First-principles data

Formula & Symmetry & System & Functional & Mean width of the phonons, as a share of their frequency, at 100 K by the Boltzmann equation in HSE06 [%] & Share of the lattice thermal conductivity that is tunnelling between modes at 100 K by the Boltzmann equation in HSE06 [%] \\
\hline
MoO(SO4) & P21/m & temperature: 100 & Boltzmann equation in the hybrid HSE06 & 1.11 & 1.44 \\